P on Si's site next to interstitial F in 4H-SiC [P63mc] (4H polytype, charge +1, spin 1/2, on the quasi-cubic site of Si, about C1 symmetry, nucleus: Si with 4 C at 1.86 to 1.90 Å, 1.9 Å from the atom with the most spin) was studied in DD-PBE0 on HSE06 geometries (remark: this charge is never the stable one; the isotropic part lacks core polarization), where its A<sub>iso</sub>(²⁹Si) equals 10.7 MHz and its silicon-29 dipolar hyperfine coupling constant (A∥ − A<sub>iso</sub>)/2 equals 0.61 MHz.